Computed values

- O9 Se3 Zr1 [Cc]: r²SCAN shifted to the HSE06 gap refractive index extrapolated to infinite wavelength 1.84, electronic part of the relative permittivity (ε_el) 3.37, real part of the complex refractive index at 589 nm 1.87, static electronic birefringence 0.043, birefringence at 589 nm 0.048, Abbe number 32
- Cs2CdU3S8 [R3m]: r²SCAN+rVV10 energy above the convex hull 43 meV per atom, cohesive energy (E_coh) 4.84 eV/atom, density ρ 4.76 g/cm^3, heat of formation with spin-orbit effects included -1.591 eV/atom
- Ru2 Sc1 Si2 [Pbcm]: r²SCAN Sc-3d N(E_F) per eV per Sc atom 0.11, Ru-4d N(E_F) per eV per Ru atom 0.16, Si-3p N(E_F) per eV per Si atom 0.045
- Mg2 Pt1 Sn2 [P-1]: r²SCAN Fermi-level density of states g(E_F) in the presence of SOC 0.35 per eV per atom
- K2 O9 Si4 [P-1]: r²SCAN 11 component of the elastic stiffness tensor in Voigt notation 69.1 GPa, 12 component of the elastic stiffness tensor in Voigt notation 11.2 GPa, 13 component of the elastic stiffness tensor in Voigt notation -4.3 GPa, 22 component of the elastic stiffness tensor in Voigt notation 45.2 GPa, 23 component of the elastic stiffness tensor in Voigt notation 18.8 GPa, 33 component of the elastic stiffness tensor in Voigt notation 58.1 GPa
- Br8 In1 Np1 Tl2 [P2/m]: r²SCAN+U E_form -1.28 eV/atom
- Hf2RuIr [Cmcm]: r²SCAN ε_2^inter(3 eV) 17, ε_2^inter(5 eV) 15
- Cu5 Y1 Zn7 [Imm2]: r²SCAN resistivity–mean free path product along the worst axis 12.7 ×10⁻¹⁶ Ω m²